Simulation summary

| crystal | symmetry | theory | modulus of rigidity (G) [GPa] | elastic modulus [GPa] |
|---|---|---|---|---|
| Nd3HgHf3SbO14 | P3121 | r2SCAN | 91 | 233 |
| TiV2B6 | Cmmm | PBEsol | 260 | 599 |
| HgZn₅Se₃S₃ | No. 25 | r2SCAN | 29 | 75 |
| Zr₄ON₃ | No. 221 | r2SCAN | 137 | 348 |
| Tl₂MgNiGaAl₉F₃₆ | No. 2 | r2SCAN | 55 | 124 |
| ordered Mg₀.₅Zn₀.₅Br₂ | No. 63 | r2SCAN | 14 | 35 |
| BiVWO₆ (bismuth vanadium tungsten oxide) | No. 33 | r2SCAN+U | 77 | 193 |
| cubic spinel zinc germanate | No. 227 | r2SCAN | 75 | 199 |